{"formula": "MgBeSn₂P₄", "sg": "I-4, #82", "xc": "r2SCAN shifted to the HSE06 gap", "index of refraction at 589 nm for light polarized perpendicular to the c-axis": 3.45, "refractive index along the c axis at 589 nm": 3.41}